Simulation summary

At the SevenNet-l3i5 (machine-learned potential) level, Al$_{4}$AsBi$_{3}$ (No. 25) shows an enthalpy of formation of -0.03 eV per atom.
According to r2SCAN+SOC, Hf$_{4}$CN$_{3}$ (No. 164) has an enthalpy of formation of -1.63 eV per atom.